Simulation summary

formula; symmetry; system; method; remark; result
Al₄Y₅La; P4/mmm; (110) surface, 10.0 Å film; r²SCAN; -; surface energy 1.06 J/m²
C15 Cr₂Zr; Fd3̄m; substitutional yttrium impurity at the zirconium site (Y_Zr), 1 in 8; r²SCAN; doubtful: the average over energy may be far from the value at the Fermi level itself, and can even change the other way; density of states within about 0.4 eV of the Fermi level 0.892 states/eV per atom
In₂PdSr₂; -; (001) thin film, about 11 Å thick (on the ordered crystal's own axes), with Al for the outermost In; HSE; -; theoretical band gap 0.00 eV
Y₂SSeH₂; P3̄m1; neutral vacant selenium site (Vac_Se), 24-atom cell; HSE; -; "theoretical widest gap near the Fermi level 1.260 eV; theoretical gap between filled and empty levels 1.080 eV"
Mg2Si; Fm-3m; (311) surface, 17.2 Å film; LDA; doubtful: it includes the strain energy of another functional's geometry; surface energy 1.28 J/m²
Sn₃Mg₆Sr₂; P6̄2m; (101̄0) surface, 7.5 Å film; HSE; doubtful: it includes the strain energy of another functional's geometry; surface energy 0.63 J/m²
In₅N₃P₂; R3m; (112̄0) surface, 5.6 Å film; LDA; -; ionization energy 5.26 eV
Ba2OHI; -; (100) film, about 12 Å thick (on the ordered crystal's own axes), with Ca for the outermost Ba; sX-LDA; -; theoretical smallest direct gap 3.945 eV
V3Pd5; Cmmm; Ti substituting for V (next to 8 Pd and 4 V), 1 in 12; GGA-PBEsol; -; density of states within about 0.4 eV of the Fermi level 1.132 states/eV per atom
Hf2ZrTiS8; P3m1; -; LDA; -; "theoretical widest gap near the Fermi level 0.375 eV; theoretical gap between filled and empty levels 0.375 eV"
Zr₂HfC₃; I4/mmm; -; MS-PBEl; doubtful: it includes the strain energy of another functional's geometry; formation energy -0.95 eV per atom
L12 Rh₃Nb; -; (111) surface, 11.1 Å film; mBEEF; -; density of states within about 0.2 eV of the Fermi level 0.829 states/eV per atom